DFT results

[r²SCAN] F6 In2 Mn1 Zn1 [Fm-3m], (110) plane strained biaxially by +2%: calculated band gap = 2.53 eV
[r²SCAN] Al1 Ga2 Zr6 [P-62m]: volume = 20.9 Å³/atom